## free-standing (001) slab of polar orthorhombic (Pca21) Hf0.5Zr0.5O2 with 6 cation layers, polar axis c, Hf and Zr in alternate planes, 1×2 cell, with 2 × (OH⁻ added on the positive face and H⁺ added on the negative face), doped with 2 N for O and 1 O vacancy per 53 Å² cell, dopants in the outermost cation layer at the polarization's positive face
r2SCAN+rVV10 results
remark: not checked against measurements; includes a lasting rearrangement of the host
mean number of cations bound to N: 4
average N–ligand distance in the first coordination shell: 2.190 Å
average Bader charge on the nitrogen atoms: -1.69 e
mean number of cations bound to NH2: 2
mean bond length of NH2: 2.29 Å
mean Bader charge of NH2: -0.62 e